Computed values

La2Zn3Ga4Al (P-4m2) by r²SCAN -> real part of the dielectric constant at a wavelength of 633 nm 2.5, imaginary dielectric function ε$_{2}$(633 nm) 28